| formula | symmetry | case | method | remark | result |
|---|---|---|---|---|---|
| MnKF3 | - | (100) thin film, about 9 Å thick, with H for the outermost F | LDA | - | E_vac − E_CBM 2.78 eV |
| orthorhombic Al3Ir (001) surface | Cmcm, #63 | 12.7 Å film | r²SCAN | - | vacuum work function 4.35 eV |
| tetragonal Rh3Ti2 | I4/mmm, #139 | - | LDA | doubtful: it includes the strain energy of another functional's geometry | ΔHf -0.67 eV atom⁻¹ |
| cubic Al3MnY | Pm-3m, #221 | - | PBEsol | - | density of states within about 0.4 eV of the Fermi energy 0.390 states/eV per atom; G_Hill 46.34 GPa; aggregate Young's modulus Y (VRH) 119.4 GPa; c11 252.5 GPa; c12 14.82 GPa; c44 21.64 GPa |